Simulation summary

Crystal & Case & Functional & Remark & Result \\
\hline
layered Ruddlesden-Popper perovskite Ca$_{2}$HfO$_{4}$ & stress-free, space group Pbca, the ideal Ruddlesden-Popper cell's axes a ≤ b, single domain at 0 K and fixed strain & GGA-PBEsol & not checked against measurements & large-signal permittivity along b over ±1 MV/cm 20.9; field-induced polarization along b at 1 MV/cm 1.76 μC cm⁻²; energy storage density at 1 MV/cm along b 0.88 J/cm³ \\
TiO$_{2}$ in the rutile structure & (100) film strained 25% of the way to the lattice of MoO2, space group Pnnm, the ideal rutile cell's axes, single domain at 0 K and fixed strain & r2SCAN+rVV10 with PBEsol's Born charges and ε∞ & this method missed its lab check; undoped rutile TiO2 comes out much too soft & secant permittivity along the film normal between ±1 MV/cm 179; induced out-of-plane polarisation at a field of 1 MV/cm 15.78 μC cm⁻²; stored energy density at an out-of-plane field of 1 MV/cm 7.37 J/cm³ \\
rutile cell of 16 TiO$_{2}$ formula units with 1 O replaced with N and 1 H inserted interstitially & minimum-energy arrangement among those tried, cell and ions relaxed to zero stress, Cm, a ≤ b along the undistorted rutile axes, single-domain state, fixed cell, 0 K & GGA-PBEsol & the same calculation in r2SCAN+rVV10 missed its lab check; the rutile cell can't hold a distortion that may lower it; the cell is polar, so this may be a frozen ferroelectric's response; undoped rutile TiO2 comes out much too soft & dielectric constant along c between fields of ±1 MV/cm 350; induced polarization along c at 1 MV/cm 30.91 μC cm⁻²; ESD at 1 MV/cm along c 13.23 J/cm³ \\
perovskite phase of LaScO$_{3}$ & (001)-oriented film under -1% biaxial strain, space group P21/m, pseudocubic axes with a ≤ b, single domain, 0 K, constant strain & DFT-LDA & not checked against measurements & secant permittivity along the film normal between ±1 MV/cm 30.8; induced out-of-plane polarisation at a field of 1 MV/cm 2.64 μC cm⁻²; stored energy density at an out-of-plane field of 1 MV/cm 1.34 J/cm³ \\
anatase TiO$_{2}$:Al,H (2 Al replacing Ti, 2 interstitial H, 8-formula-unit cell) & energetically most favorable arrangement found, stress-free cell (P21), referred to ideal anatase axes with a ≤ b, mechanically clamped single-domain response at 0 K & GGA-PBEsol & the same calculation in r2SCAN+rVV10 missed its lab check & large-signal permittivity along b over ±1 MV/cm 36.8; induced polarisation along the b axis at 1 MV/cm, in the stiffer sense 3.15 μC cm⁻²; energy storage density at 1 MV/cm along b, in the stiffer direction 1.57 J/cm³; induced polarization along b at 1 MV/cm for the field polarity with the larger response 3.19 μC cm⁻²; energy storage density at 1 MV/cm along b, in the softer direction 1.59 J/cm³ \\
TiO$_{2}$ in the rutile structure & (101) film clamped to the lattice of SnO2, space group Pc, the ideal rutile cell's axes, single domain at 0 K and fixed strain & r2SCAN+rVV10 with PBEsol's Born charges and ε∞ & this method missed its lab check; the cell is polar, so this may be a frozen ferroelectric's response; undoped rutile TiO2 comes out much too soft & secant permittivity along the film normal between ±1 MV/cm 180; out-of-plane induced polarization at 1 MV/cm (stiffer sense) 13.81 μC cm⁻²; ESD (1 MV/cm, field normal to film, stiffer sense) 6.52 J/cm³ \\
perovskite phase of SrTiO$_{3}$ & (110) film at +2% biaxial strain, space group Cc, pseudocubic axes a ≤ b, single domain at 0 K and fixed strain & r2SCAN+rVV10 with PBEsol's Born charges and ε∞ & this method missed its lab check; seems to include a switch that may be irreversible; the cell is polar, so this may be a frozen ferroelectric's response; omits the quantum motion that keeps real SrTiO3 non-polar & secant permittivity along the film normal between ±1 MV/cm 251; induced out-of-plane polarisation at a field of 1 MV/cm 22.16 μC cm⁻²; stored energy density at an out-of-plane field of 1 MV/cm 7.31 J/cm³ \\
rutile-structured TiO$_{2}$ with Ti-site Si substitution (1 in 8 f.u.) & coherent (110) epilayer on MoO$_{2}$, Cm symmetry, axes referred to the ideal rutile cell, a ≤ b, monodomain, constant-strain response at 0 K & DFT-LDA & the same calculation in r2SCAN+rVV10 missed its lab check; for one orientation of the dopants; the cell is polar, so this may be a frozen ferroelectric's response; undoped rutile TiO2 comes out much too soft & secant permittivity along the film normal between ±1 MV/cm 60.2; induced out-of-plane polarisation at a field of 1 MV/cm 5.24 μC cm⁻²; stored energy density at an out-of-plane field of 1 MV/cm 2.59 J/cm³ \\